* Si3N4(10-10) (β), bare then modified, 2 N ⟶ 3 O at 3.0 nm⁻², recoil ejection of SiO3 from the surface, outward normal recoil on the SiO3 moiety as a whole, bridging ligands shared with neighbours included, surface coordination 1 Si-N/3 O-Si, Si 1.04 Å down from the highest atom, 1.32 nm² surface cell, 0 K: r²SCAN molecular dynamics (remark: not checked against measurements) outward E_kin of SiO3 after escape (estimate for 27.13 eV recoil) 2.61 eV